First-principles data

crystal & system & theory & zero-point correction to the activation barrier (from the adsorbed state) [eV] & zero-point correction to the transition-state energy (relative to the separated reactants) [eV] & zero-point correction to the adsorption energy before reaction [eV] & zero-point correction to the reaction energy (from the separated reactants to the product) [eV] \\
\hline
otherwise hydrogen-terminated Si(001) 2x1 surface with non-rebonded SB-type steps & reaction SiH2Cl2(g) → SiHCl2* + H* (dissociative adsorption) at two neighbouring atoms of a step's edge (bare Si and bare Si), in-plane supercell area 4.73 nm² & r²SCAN+rVV10 & -0.06 & -0.04 & 0.01 & 0.03 \\